DFT results

Compound	Space group	Case	Method	Remark	l = 1 component of the spin population in the atom's PAW sphere [electrons]
HfO2	Pca21	Mg on Hf's site, charge -1, spin 1/2, about C1 symmetry, nucleus: O with 1 Mg at 2.11 Å and 2 Hf at 2.24 to 2.26 Å, with the most spin	DFT-HSE06	this charge is never the stable one; the electron may be partly the host's own	0.680